Computed values

Calculations on iridium at the silicon position (site 3 of 4) in 8H-SiC (12.5% Ir-doped) with B3LYP (remark: doubtful) yield a net μ_spin per cell of 0.500 μ_B and a maximum site-projected spin moment of 0.187 μ_B. With TM, we obtain for the neutral nitrogen vacancy in cubic LiSr4B3N6 [Im-3m] (28-atom host supercell) a net μ_spin per cell of 0.926 μ_B and a maximum site-projected spin moment of 0.093 μ_B. Calculations on Sb substituting for Sn in Nb4SnSe8 [F-43m] (1 in 4) with r2SCAN+D3(BJ)-ATM (remark: doubtful: the moment doesn't fit the electron count, so bands are partly filled on this k-mesh) yield a net μ_spin per cell of 3.754 μ_B and a maximum site-projected spin moment of 0.339 μ_B. Calculations on fluorine at the oxygen position (next to 3 Bi) in triclinic MgBi4O8 [P-1] (6.25% F-doped) with DFT (PBEsol) (remark: doubtful: the moment doesn't fit the electron count, so bands are partly filled on this k-mesh) yield a net μ_spin per cell of 0.555 μ_B and a maximum site-projected spin moment of 0.097 μ_B. With DFT (LDA), we obtain for a neutral oxygen self-interstitial in tetragonal W4MoO12 [I4/mmm] (34-atom host supercell) (remark: doubtful) a net μ_spin per cell of 2.847 μ_B. With vdW-DF2, we obtain for zirconium at the scandium position in monoclinic Lu2ScAlO6 [C2/m] (sublattice concentration 1/4) a net μ_spin per cell of 0.991 μ_B and a maximum site-projected spin moment of 0.470 μ_B. Calculations on the neutral aluminum vacancy in monoclinic GaAlS2Se [Cm] (30-atom host supercell) with DFT (PBEsol) (remark: doubtful: the moment doesn't fit the electron count, so bands are partly filled on this k-mesh) yield a net μ_spin per cell of 0.555 μ_B and a maximum site-projected spin moment of 0.097 μ_B. With HSEsol, we obtain for chromium at the molybdenum position in trigonal MoN [P3m1] (sublattice concentration 1/18) a net μ_spin per cell of 3.658 μ_B and a maximum site-projected spin moment of 3.083 μ_B. Calculations on germanium at the aluminum position in orthorhombic SrAl2Se4 [Cccm] (sublattice concentration 1/16) with DFT (r2SCAN) yield a net μ_spin per cell of 1 μ_B and a maximum site-projected spin moment of 0.170 μ_B. Calculations on vanadium at the chromium position (next to 1 Cr, 1 Se and 5 Te) in monoclinic Cr5Te6Se2 [C2/m] (sublattice concentration 1/10) with HISS yield a net μ_spin per cell of 27.82 μ_B and a maximum site-projected spin moment of 3.517 μ_B. Calculations on lead at the indium position (site 2 of 7) in trigonal In7GaSe6S2 [P3m1] (sublattice concentration 1/21) with DFT (LDA) (remark: doubtful) yield a net μ_spin per cell of 0.067 μ_B and a maximum site-projected spin moment of 0.010 μ_B. Calculations on gallium at the manganese position in a sheet of CaMnCl4 (sublattice concentration 1/6) with DFT (PBEsol) yield a net μ_spin per cell of 24 μ_B and a maximum site-projected spin moment of 4.459 μ_B. Calculations on lead at the aluminum position in tetragonal CuZn2AlS4 [I-42m] (sublattice concentration 1/5) with r2SCAN+rVV10 yield a net μ_spin per cell of 1 μ_B and a maximum site-projected spin moment of 0.131 μ_B. Calculations on Br substituting for Se (site 1 of 5) in Hf3ZrS3Se5 [P1] (1 in 10) with DFT (PBEsol) (remark: doubtful) yield a net μ_spin per cell of 0.000 μ_B and a maximum site-projected spin moment of 0.000 μ_B. Calculations on yttrium at the tin position in cubic BaSnO3 [Pm-3m] (sublattice concentration 1/8) with DFT (PBEsol) (remark: doubtful) yield a net μ_spin per cell of 0.268 μ_B and a maximum site-projected spin moment of 0.022 μ_B. With r2SCAN+rVV10, we obtain for tungsten at the mercury position in cinnabar (HgS) (sublattice concentration 1/12) a net μ_spin per cell of 2.074 μ_B and a maximum site-projected spin moment of 1.369 μ_B. Calculations on antimony at the selenium position in rhombohedral ZnAlAsSe [R3m] (sublattice concentration 1/7) with WC (remark: doubtful) yield a net μ_spin per cell of 0.000 μ_B and a maximum site-projected spin moment of 0.000 μ_B. Calculations on P substituting for Se (next to 2 Mg and 2 Zn) in Mg3Zn3S4Se2 [Cm] (1 in 6) with DFT (PBEsol) yield a net μ_spin per cell of 1 μ_B and a maximum site-projected spin moment of 0.356 μ_B. With TASK, we obtain for iron at the hafnium position in CdI2-type HfS2 (sublattice concentration 1/9) a net μ_spin per cell of 4.072 μ_B and a maximum site-projected spin moment of 3.686 μ_B. With DFT (r2SCAN), we obtain for the neutral oxygen vacancy in hexagonal KMnCO3F [P-6c2] (42-atom host supercell) (remark: not the ground state) a net μ_spin per cell of 30 μ_B and a maximum site-projected spin moment of 4.370 μ_B. With AM05, we obtain for lutetium at the niobium position in monoclinic InNbO4 [P2/c] (sublattice concentration 1/4) a net μ_spin per cell of 2 μ_B and a maximum site-projected spin moment of 0.442 μ_B. With DFT (PBEsol), we obtain for the neutral gallium vacancy in tetragonal AgGaGeSe4 [I-4] (56-atom host supercell) (remark: doubtful: the moment doesn't fit the electron count, so bands are partly filled on this k-mesh) a net μ_spin per cell of 0.500 μ_B and a maximum site-projected spin moment of 0.074 μ_B. Calculations on arsenic at the oxygen position in anatase (TiO2) (sublattice concentration 1/20) with DFT (PBEsol) yield a net μ_spin per cell of 1 μ_B and a maximum site-projected spin moment of 0.341 μ_B. With DFT (PBEsol), we obtain for zinc at the gallium position in tetragonal Sc4Co3Ga [P4/mmm] (sublattice concentration 1/4) (remark: doubtful) a net μ_spin per cell of 2.529 μ_B. With r2SCAN+D3(BJ), we obtain for gallium at the silicon position in monoclinic SiSSe [C2/m] (sublattice concentration 1/12) (remark: doubtful: the moment doesn't fit the electron count, so bands are partly filled on this k-mesh) a net μ_spin per cell of 0.673 μ_B and a maximum site-projected spin moment of 0.089 μ_B. Calculations on the neutral oxygen vacancy (4-fold site) in monoclinic LiRuBi2O6 [P21/c] (40-atom host supercell) with vdW-DF2 (remark: not the ground state; doubtful: the moment doesn't fit the electron count, so bands are partly filled on this k-mesh) yield a net μ_spin per cell of 9.876 μ_B and a maximum site-projected spin moment of 1.623 μ_B. With DFT (PBEsol), we obtain for Co substituting for Ni in O1-NiO2 [P-3m1] (1 in 18) a net μ_spin per cell of 1 μ_B and a maximum site-projected spin moment of 0.702 μ_B. Calculations on iodine at the chlorine position (site 1 of 3) in monoclinic CsCaMnCl6 [C2] (sublattice concentration 1/18) with LDA+U yield a net μ_spin per cell of 12 μ_B and a maximum site-projected spin moment of 4.053 μ_B. Calculations on the neutral titanium vacancy in zinc-blende TiC (54-atom host supercell) with DFT (r2SCAN) (remark: doubtful) yield a net μ_spin per cell of 2.001 μ_B. Calculations on Ti substituting for Ga in GaS [R-3m] (25% Ti) with DFT (LDA) (remark: doubtful) yield a net μ_spin per cell of 0.002 μ_B and a maximum site-projected spin moment of 0.001 μ_B. Calculations on Co substituting for Pd (10-fold site) in CaPd12 [P6/mmm] (1 in 36) with r2SCAN+rVV10 (remark: doubtful) yield a net μ_spin per cell of 7.28 μ_B. With DFT (LDA), we obtain for vanadium at the germanium position in cubic AgTlGeF6 [F-43m] (sublattice concentration 1/4) a net μ_spin per cell of 0.998 μ_B and a maximum site-projected spin moment of 0.930 μ_B.